CdGeAs₂(110) [I-42d] on a La₂O₃(0001) [P-3m1] substrate was studied in r²SCAN+rVV10 with HSE06 band edges, where its valence band offset of CdGeAs₂ with respect to La₂O₃ equals 2.59 eV and its conduction band offset of CdGeAs₂ with respect to La₂O₃ equals -2.23 eV.

the YPt₃(100) [Pm-3m]/TiH₂(101) [I4/mmm] interface was studied in r²SCAN+rVV10, where its ideal work of separation (W_sep) equals 3.21 J m⁻², its shortest film–substrate distance equals 1.78 angstrom and its work function of YPt₃ minus that of TiH₂ equals 1.21 eV.

the Ti(0001) [P6₃/mmc]/GeTe(11-20) [R3m] interface was studied in r²SCAN+rVV10 (remark: this method failed a lab check: work of separation), where its ideal work of separation (W_sep) equals 2.72 J m⁻².

Y0.5Bi0.5ScO3/K0.5Na0.5NbO3 on K0.5Na0.5NbO3(001) was studied in a dielectric-dependent hybrid + spin-orbit coupling, where its valence band offset of Y₀.₅Bi₀.₅ScO₃ with respect to K₀.₅Na₀.₅NbO₃ equals 1.015 eV, its calculated Eg(Y₀.₅Bi₀.₅ScO₃) equals 4.192 eV and its calculated Eg(K₀.₅Na₀.₅NbO₃) equals 3.067 eV.

Within r²SCAN+rVV10, Pm-3m HoMg(110) on P6/mmm ScB2(10-11) is found to have an ideal work of separation (W_sep) of 2.50 J m⁻², a shortest film–substrate distance of 2.40 angstrom and a work function of HoMg minus that of ScB₂ of -0.16 eV.

Within r²SCAN with hybrid band edges, the a-Si₀.₉Ca₀.₁O₁.₉/4H-SiC heterojunction (remark: a learned potential made the glass) is found to have a valence band offset of 4H-SiC with respect to Si₀.₉Ca₀.₁O₁.₉ of 2.684 eV.

Within r²SCAN+rVV10, the Cu₃Al(001) [Pmmn]/ScGe(001) [Cmcm] interface is found to have an ideal work of separation (W_sep) of 2.23 J m⁻², a shortest film–substrate distance of 2.48 angstrom and a work function of Cu₃Al minus that of ScGe of 1.01 eV.

SnSe2 on HfS3 was studied in r²SCAN+rVV10 with HSE06 band edges (remark: this method failed a lab check: barrier for holes), where its valence band offset of HfS₃ with respect to SnSe₂ equals -0.106 eV.

Within r²SCAN+rVV10, Ni(111) deposited on Li₃PO₄(110) is found to have an equilibrium interfacial distance d0 of 2.36 angstrom.

TiS₃(101) [P2₁/m] on a CdCN₂(01-12) [R-3m] substrate was studied in r²SCAN+rVV10 with HSE06 band edges, where its valence band offset of TiS₃ with respect to CdCN₂ equals -0.35 eV and its conduction band offset of TiS₃ with respect to CdCN₂ equals -2.86 eV.

Within r²SCAN with HSE06 band edges, HfMo2 on Ge(001) (remark: this method failed its lab check) is found to have a Schottky barrier height for electrons of 0.40 eV and a Schottky barrier height for holes of 0.25 eV.

Within r²SCAN+rVV10 with HSE06 band edges, monolayer GaS on Pd(100) (remark: this method failed a lab check: a barrier's change between two contacts, against spectra) is found to have a Schottky barrier height for electrons of 1.156 eV and a Schottky barrier height for holes of 2.118 eV.

Within r²SCAN+rVV10 with HSE06 band edges, SrMoO₄(112) [I4₁/a] on a BaGeF₆(10-10) [R-3m] substrate is found to have a valence band offset of SrMoO₄ with respect to BaGeF₆ of 2.62 eV and a conduction band offset of SrMoO₄ with respect to BaGeF₆ of -0.76 eV.

Within r²SCAN+rVV10, the Hf(0001) [P6₃/mmc]/TiW(100) [Fd-3m] [bcc (100)] interface is found to have an ideal work of separation (W_sep) of 3.77 J m⁻², a shortest film–substrate distance of 2.62 angstrom and a work function of Hf minus that of TiW of 0.87 eV.

Within r²SCAN+rVV10 with HSE06 band edges, MoTe2 on SnSe (remark: this method failed a lab check: barrier for holes) is found to have a valence band offset of SnSe with respect to MoTe₂ of 0.358 eV.

the a-Hf₀.₆Mg₀.₄O₁.₆/4H-SiC heterojunction was studied in r²SCAN (remark: a learned potential made the glass), where its ρ (insulator) equals 7.271 g/cm^3 and its ion-clamped dielectric constant of the insulator equals 3.674.

P6/mmm ThNi2(10-10) on Cmcm Zr3AlN(001) was studied in r²SCAN+rVV10, where its ideal work of separation (W_sep) equals 4.46 J m⁻², its shortest film–substrate distance equals 2.34 angstrom and its work function of ThNi₂ minus that of Zr₃AlN equals 0.86 eV.

Sb₂Se₃(100) [Pnma] on a Na₂S₅(110) [Pnma] substrate was studied in r²SCAN+rVV10 with HSE06 band edges, where its valence band offset of Sb₂Se₃ with respect to Na₂S₅ equals -0.03 eV and its conduction band offset of Sb₂Se₃ with respect to Na₂S₅ equals -1.47 eV.

the CoSi(111) [P2₁3]/BaAu₂O₄(100) [I4₁/a] interface was studied in r²SCAN+rVV10 (remark: this method failed a lab check: work of separation), where its ideal work of separation (W_sep) equals 4.05 J m⁻².

Within r²SCAN+rVV10, the PtSn₂(111) [Fm-3m]/HfN(100) [Fm-3m] interface is found to have an ideal work of separation (W_sep) of 1.53 J m⁻², a shortest film–substrate distance of 2.97 angstrom and a work function of PtSn₂ minus that of HfN of 2.15 eV.

Within r²SCAN+rVV10 with HSE06 band edges, Al(001) deposited on YF₃(010) is found to have a Schottky barrier height for electrons of 3.26 eV.

ZnPS3 on PbI2 was studied in r²SCAN+rVV10, where its binding energy per unit area equals 10.45 meV/Å², its interlayer distance d equals 3.613 angstrom and its interface dipole equals -0.003 eV.

Within r²SCAN+rVV10 with HSE06 band edges, the Ta₂C(0001) [P-3m1]/InSe(0001) [R3m] contact (remark: this method failed a lab check: a barrier's change between two metals on one substrate) is found to have a Schottky barrier height for electrons of 0.57 eV and a Schottky barrier height for holes of 0.55 eV.

the Sc₃Si₅–Si(111) interface, with Se segregated at the interface was studied in r²SCAN with HSE06 band edges (remark: this method failed its lab check), where its Schottky barrier height for electrons equals 0.22 eV and its Schottky barrier height for holes equals 0.90 eV.